Calculations on dissociative electron attachment to gas-phase Ni(CO)2(PH3) producing Ni(CO)2⁻ and PH3 with CCSD(T)//ωB97X-D3(BJ) (remark: not checked against measurements; some of this molecule's thresholds have a large triples correction; spin-contaminated) yield a thermodynamic threshold (T = 0 K) of 0.83 eV.
Calculations on the reaction O-H* + HfCp2Me2 → O-Hf(C5H5)Me2* + CpH (HfCp2Me2 = bis(cyclopentadienyl)dimethylhafnium) at a full inhibitor layer of aniline (bound by aniline + OH* → C6H6N* + H2O; 4.2 per nm²), less one molecule per cell, on amorphous HfO2 with 6.7 OH/nm² (1.19 nm² cell) with ωB97M-V//r²SCAN+rVV10 (remark: not checked against measurements; a surface atom is drawn up, over an unknown barrier; one patch of a glass that a learned potential made) yield a ΔE_rxn (separated reactants → adsorbed products) of 0.78 eV and a reaction energy including product desorption, relative to the separated reactants of 0.97 eV.
With ωB97M-V//ωB97X-D3(BJ), we obtain for the gas-phase dissociation CuCp(thf)⁻ (in loosely held pieces) → Cu(thf) + Cp⁻ (thf: tetrahydrofuran) (remark: not checked against measurements; the ion is at best metastable; a dipole-bound anion wouldn't show in this basis) a dissociation energy (T = 0 K) of 1.28 eV.
With r²SCAN+rVV10//rev-vdW-DF2, we obtain for the surface reaction Al(N(CH3)2)3(ads) + TiCl4(ads) → Al(N(CH3)2)3Cl(ads) + TiCl3(ads) on Al-terminated γ-TiAl(110) (remark: this method puts whole depositions too far uphill; the energy of spin polarization is rev-vdW-DF2's; the slab's lower magnetic state isn't used) a ΔE_rxn (species adsorbed separately) of 0.41 eV.
Calculations on the [010] step on the (100) surface of copper in Fm-3m, cubic (unreconstructed, one layer high, from the vicinal (701) surface with terraces 12.5 Å wide) with LDA on rescaled PBEsol geometries (remark: the same calculation in r2SCAN+rVV10 missed its lab check) yield a step formation energy E_step per unit cell along the step of 329 meV and a step formation energy β per unit length of 93.4 meV/Å.
Calculations on interstitial O in non-crystalline Ga-Zn oxide of metal ratio Ga:Zn = 1:2 (at a site where it rests at charge 0 as a peroxide ion, with O bonded to Ga at 1.89 Å, Zn at 1.98 Å, and O bonded to Zn at 1.96 Å, Zn at 1.98 Å, Fermi level at the conduction band minimum, against ½O2) with DFT-HSE06 (remark: a learned potential made the glass; not checked against measurements, and a related check on crystals missed; a single hole may be bound too weakly; one site in one model) yield a formation energy in charge state -1 of -0.42 eV.
Calculations on a surface Ti atom (bonded to 5 N, and to C of the adsorbate; 0.1 Å above the adsorbate-free surface's top heavy atom) beside intact adsorbed pyridine on pristine TiN(100) (coverage 0.86 per nm²) with r²SCAN ΔSCF on r²SCAN+rVV10 geometries (remark: its lab check passed, but had no case like this; its calibration, in a metal, may not carry over) yield a BE(Ti 2p3/2) relative to the Fermi edge with single-line experimental calibration of 455.02 eV.
With DFT-r2SCAN, we obtain for a peroxide center from intrinsic hole trapping in amorphous In2O3 (q = +2) (on atoms within a few Å of an O site at the top of the valence band, originally bonded to In at 2.14 Å, In at 2.21 Å, In at 2.31 Å, In at 2.31 Å) (remark: a learned potential made the glass; not checked against measurements, and a related check on crystals missed; one site in one model; the holes would rather be in the valence band) a (0/+2) thermodynamic transition level below the conduction band edge of 0.96 eV and a (0/+2) thermodynamic transition level above the valence band edge of -0.01 eV.
Calculations on MoH* on Mo(111) with optB88-vdW//rev-vdW-DF2 (remark: the same calculation in rev-vdW-DF2 missed its lab check) yield a formation energy relative to Mo(s) and H2(g) of -0.41 eV.
With r²SCAN-D4//ωB97X-D3(BJ), we obtain for the gas-phase dissociative ionization e⁻ + HfCp2H2 → HfCp2H⁺ + H + 2 e⁻ (remark: not checked against measurements) a thermodynamic threshold (T = 0 K) of 8.83 eV.
Calculations on rock-salt-structured MgO with Mg-site Be substitution (8 in 16 f.u.) (one quasi-random cell, stress-free, space group P1, pseudocubic axes a ≤ b ≤ c, single domain at 0 K and fixed strain) with DFT-PBEsol (remark: the same calculation in r2SCAN+rVV10 missed its lab check; the rock-salt cell is probably only metastable; r2SCAN+rVV10 misses the rise in permittivity seen in real (Be,Mg)O films) yield an avg. static dielectric constant κ of 13.7, a static dielectric constant along a of 10.5, a static κ along the b axis of 17.4 and an ε_c(0) of 13.2.
With harmonic transition-state theory on r²SCAN+rVV10//rev-vdW-DF2, we obtain for the reaction Cu(hfac)2* → Cu(CF3C(O)CC(CF3)O)(hfac)* + H* on Al-terminated θ-CuAl2(001) precovered with 3.8 C2H5 per nm² (1.83 nm² cell, hfac: hexafluoroacetylacetonate) (remark: the same calculation in rev-vdW-DF2 missed its lab check on clean surfaces' barriers; the surface itself rearranges; the barrier may be too high, as the path starts above the reactants' lowest state; the layer rearranges into a higher form than its reference, and a lower one may exist; may be too fast, as any rise to the separated fragments isn't counted) a base-10 logarithm of the forward reaction rate constant in s⁻¹ at 200 °C of -7.4, a base-10 logarithm of the forward reaction rate constant in s⁻¹ at 300 °C of -3.8 and a base-10 logarithm of the forward reaction rate constant in s⁻¹ at 400 °C of -1.2.
Calculations on the reaction O-H* + InMe3 → O-InMe2* + CH4 (first ligand exchange) on hydroxylated (0001) surface of α-Al2O3 with a bridging OH density of 15.3 nm⁻² (1.37 nm² cell) with r²SCAN+rVV10 yield a QTAIM (Bader) charge of the reacting H atom at the transition state of 0.49 e, a QTAIM (Bader) charge of the reacting In atom at the transition state of 1.47 e and a QTAIM (Bader) charge of the reacting C atom at the transition state of -0.42 e.
With ωB97M-V/SMD//B3LYP-D4, we obtain for the attack of HF(aq) that breaks the Si–N bond of Si(NH2)3-N(SiH3)2 (a cluster representing silicon nitride) (3 further explicit waters, etchant at 1 mol/L, associative path) (remark: this method missed its lab check) a ΔG of the reactant complex vs. separated reactants (25 °C) of 8.0 kJ mol⁻¹, a Gibbs free energy change at 25 °C from the separated reactants to transition state 1 (Si-F bond-forming step) of 11.2 kJ mol⁻¹, a relative free energy ΔG of the adduct IM1 at 25 °C (separated reactants taken as zero) of -35.3 kJ mol⁻¹, a G_rel of the 2nd TS (2 H transfers, T = 25 °C, zero at isolated reactants) of 6.1 kJ mol⁻¹, a second-intermediate free energy referenced to the free reactants (adduct, 25 °C) of 0.6 kJ mol⁻¹ and a Gibbs energy ΔG of transition state 3 (silicon–oxygen bond formation) at 25 °C with respect to the reactants at infinite separation of 23.9 kJ mol⁻¹.
With LDA on rescaled PBEsol geometries, we obtain for a (465)-oriented metallic rhodium surface in Fm-3m, cubic (unreconstructed, vicinal to (111)) (remark: not checked against measurements) a surface energy γ of 2.89 J m-2.
With r²SCAN-D4//ωB97X-D3(BJ), we obtain for the gas-phase dissociative ionization e⁻ + Mg(OH)(OiPr) → Mg(OiPr)⁺ (rearranged) + OH + 2 e⁻ (remark: not checked against measurements) a thermodynamic threshold (T = 0 K) of 11.56 eV.
Calculations on a Si dangling bond (backed by two O and one Si) with added SH near the interface of SiO2 on Si(110) (1.4 Å into the amorphous SiO2 from interface 1) with DFT-HSE06 (remark: one site in one model; shallow levels aren't counted; a lower structure may be missing) yield a q for all E_F within the Si band gap of 0.00 e.
Calculations on a pair made of a magnesium-on-zinc substitution and an oxygen self-interstitial in indium gallium zinc oxide in P2/m, monoclinic (with its cations ordered, in its lowest form at each charge) with DFT-HSE06 (remark: the pair may not be bound; not checked against measurements) yield a lowest principal value of the force dipole tensor at defect charge q = 0 (positive when it dilates the crystal) of 5.8 eV, an intermediate principal elastic dipole component, charge 0 (sign convention: positive = expansive) of 9.6 eV and a maximum eigenvalue of the elastic dipole tensor P_ij for q = 0 (positive = expansive) of 13.0 eV.
Calculations on monoclinic (P21/c) HfO2 with Er on 6.25% of the cation sites and compensating vacancies on 1.56% of the O sites (clamped to the polar phase's (111) plane at +2% biaxial strain, in its own lowest orientation, one quasi-random Hf30Er2O63 cell) with r²SCAN+rVV10 (remark: not checked against measurements) yield a direction-averaged clamped-strain static permittivity of 17.9, a static permittivity normal to the film at fixed strain, with its long axis at about 55° to the film's normal, its twofold axis at about 55° to the film's normal and the normal within its obtuse angle of 18.6, a one third of the trace of the optical dielectric tensor of 4.64, a smallest principal component of the clamped static dielectric tensor of 15.3, an intermediate principal low-frequency dielectric constant at constant strain, ionic plus electronic of 18.9 and a highest principal static relative permittivity at constant strain of 19.5.
Calculations on a free-standing (110) slab of tetragonal (P42/nmc) Hf0.5Zr0.5O2 with 6 cation layers (indexed on a 3.6 × 3.6 × 5.2 Å cell, Hf and Zr in alternate planes, at +1.5% biaxial strain, bare, held to its symmetry) with HSE06 on r²SCAN+rVV10 geometries (remark: not checked against measurements; keeps its phase only while its symmetry is held; the k-mesh can miss a band edge) yield an ionization energy averaged over both surfaces of 7.94 eV, a mean of the top- and bottom-surface EAs of 3.20 eV and a calculated band gap (counting any surface states) of 4.74 eV.
Calculations on an N atom (in C2H6N; bonded to 2 C, and to Si of the surface; N-C 1.48 to 1.49 Å, N-surface Si 1.82 Å) of reacted Sn(NMe2)4 (split into C4H12Cl2N2Sn (with Cl2 from the slab, with no bond to the surface) and 2 × C2H6N (on Si)) on Cl–Si(100)(2×1) with one Si–Cl bond per dimer atom (coverage 0.85 per nm²) with r²SCAN+rVV10 (remark: other products may be lower) yield a vertical distance above the highest heavy atom of the adsorbate-free surface of -0.1 Å.
Calculations on polar Pca2₁ HfO2 containing Bi on 12.5% of cation sites together with compensating O-site vacancies on 3.12% of O sites (stress-free, one quasi-random Hf28Bi4O62 cell, uniform polarization reversal with the polar and spacer layers swapping roles) with DFT (LDA) (remark: the same calculation in r2SCAN+rVV10 missed its lab check; real films switch at far lower fields) yield an E_c (intrinsic, max. path slope, forward) of 12.3 MV/cm and a backward intrinsic coercive field (maximum-slope estimate from the switching path) of 4.7 MV/cm.
With RPBE//rev-vdW-DF2, we obtain for ring-closed C(C(CH2)(CH3))CHCHC(CH3)CHCH adsorbed on ruthenium (10-11) (remark: the same calculation in rev-vdW-DF2 missed its lab check on binding energies) a Gibbs adsorption energy within the harmonic approximation at 200 °C and 10 Pa of 0.00 eV, a Gibbs adsorption energy within the harmonic approximation at 300 °C and 10 Pa of 0.33 eV and a Gibbs adsorption energy within the harmonic approximation at 400 °C and 10 Pa of 0.66 eV.
With scalar-relativistic ωB97M-V, we obtain for an isolated pair of neutral V and Br atoms (lowest electronic state found, relative to the separate atoms) (remark: not checked against measurements) a pair potential V(r) at r = 0.6 Å of 763.1 eV, a pair potential V(r) at r = 0.7 Å of 468.4 eV, a pair potential V(r) at r = 0.8 Å of 294.5 eV, a pair potential V(r) at r = 0.9 Å of 185.7 eV, a pair potential V(r) at r = 1 Å of 117.9 eV and a pair potential V(r) at r = 1.1 Å of 75.88 eV.
Calculations on tetrakis(dimethylamido)hafnium adsorbed on a full inhibitor layer of pyridine (bound by pyridine + H* → C5H6N*; 1.4 per nm²) on amorphous TiO2 with 4.1 OH/nm² (1.46 nm² cell) with HSE06-D3(BJ)//r²SCAN+rVV10 (remark: not checked against measurements; one patch of a glass that a learned potential made; the reference layer relaxed to a lower form) yield an adsorption energy for molecular (undissociated) adsorption, negative if favourable of -1.84 eV.
With rev-vdW-DF2//PBE0-D3(BJ), we obtain for the gas-phase reaction Al(N(CH3)2)2(EtCp) → Al(N(CH3)2)2 + EtCp (remark: not checked against measurements) an enthalpy change for the reaction at 298 K of 284.5 kJ mol⁻¹.
With transition-state theory on optB88-vdW//r²SCAN+rVV10, we obtain for the reaction N-H* + HfCl4 → N-HfCl3* + HCl on α-cristobalite SiO2(101) with 4.9 NH2 per nm² (1.63 nm² cell, gas at 10 Pa) (remark: not checked against measurements; the slab has a lower form; the surface is metastable, as it has a lower form) an Arrhenius activation energy of the gaseous product's desorption step, 250 °C of 0.27 eV and a decadic logarithm of the rate constant for release of the gaseous product from the surface in s⁻¹ at 250 °C of 12.7.
With HSE06 on r²SCAN geometries, we obtain for an Li atom inserted into amorphous InGaZnO4 (charge +1, mean over cells) (remark: not checked against measurements; a learned potential made the glass) a migration barrier over 10 Å from the lowest-energy site of 1.57 eV.
Calculations on an O atom (bonded to 2 Zr at 2.04 to 2.17 Å and 1 Hf at 2.15 Å; 2.4 Å from the defect's centre; 1.9 Å into the orthorhombic Hf0.5Zr0.5O2 from the interface) at interstitial H (charge -1; 0.4 Å into the amorphous SiO2 from the interface) in a stack of orthorhombic Hf0.5Zr0.5O2(100) on amorphous SiO2 with HSE06 ΔSCF (remark: atoms' shifts narrowly missed their lab check; one small model of the interface; the alloy is an ordered stand-in) yield a ΔBE (O 1s, same atom, with defect minus without) of -0.32 eV.
Calculations on Cl transfer from adsorbed Al(CH3CH(CH2)CH3)2Cl to the Al-terminated Al3Ta(110) surface to leave adsorbed Al(CH3CH(CH2)CH3)2 with RPBE//rev-vdW-DF2 yield an E_a,app (from the gas-phase reactant) of 0.08 eV.
With DFT-PBEsol, we obtain for pseudomorphic Au/Al(111) (remark: the same calculation in r2SCAN+rVV10 missed its lab check on wetting) a formation energy per atom of monolayer 1 relative to the unstrained bulk metal (negative = wetting) of -0.36 eV, a differential formation energy per atom of monolayer 2 (reference: unstrained bulk metal) of -0.01 eV, a differential formation energy per atom of monolayer 3 (reference: unstrained bulk metal) of 0.06 eV, a difference in surface energy between the 1 ML-covered and clean substrate, film atoms referenced to the bulk metal of -0.83 J m-2, an E_b(1 ML) = (E_slab + N E_atom − E_ML/slab)/N of 4.09 eV and an energy per atom for the first ML to go subsurface, under the outermost substrate layer of -0.04 eV.
With ωB97M(2)//PBE0-D3(BJ), we obtain for the gas-phase reaction BCl2(NHMe) → BHCl2 + HN=CH2 (remark: not checked against measurements) an enthalpy of activation at 298 K (one step) of 277.6 kJ mol⁻¹.